Computed values

At the r2SCAN level, an arsenic substitutional on sulfur (next to 1 Mn and 2 Nb) in a sheet of NbMn<sub>2</sub>S<sub>6</sub> (1-in-18 replacement) shows a density of states within about 0.4 eV of the Fermi level of 0.369 states/eV per atom, a spin polarisation near the Fermi level of -25.43 % and a largest spin moment on one atom of 2.988 μB.
According to BEEF-vdW, HfW2TiO8 in Imm2 has a density of states within about 0.4 eV of the Fermi level of 0.423 states/eV per atom.
At the r²SCAN-L level, TaW<sub>3</sub>S<sub>5</sub>Te<sub>3</sub> in Pm shows a density of states within about 0.4 eV of the Fermi level of 0.398 states/eV per atom.
According to r2SCAN, Ba<sub>2</sub>Mn<sub>2</sub>As<sub>2</sub>N in C2/m has a density of states within about 0.4 eV of the Fermi level of 0.689 states/eV per atom.
At the PBEsol level, a neutral Ir vacancy in ZrIr2Zn in Fm-3m (32-atom cell) shows a density of states within about 0.4 eV of the Fermi level of 0.276 states/eV per atom.
At the r²SCAN+rVV10 level, Ba2TiRuO6 in I4/mmm shows a density of states within about 0.4 eV of the Fermi level of 0.224 states/eV per atom, a spin polarisation near the Fermi level of -98.04 % and a largest spin moment on one atom of 1.248 μB.
According to rVV10, a neutral platinum vacancy (site 3 of 4) in Pt<sub>4</sub>SSe<sub>6</sub>Te in Cm (supercell of 24 atoms) has a density of states within about 0.4 eV of the Fermi level of 0.484 states/eV per atom.
According to LDA, a zinc substitutional on aluminum (site 3 of 4) in Ru<sub>5</sub>Rh<sub>2</sub>Al<sub>7</sub> in P2/m (1-in-14 replacement) has a density of states within about 0.4 eV of the Fermi level of 0.657 states/eV per atom.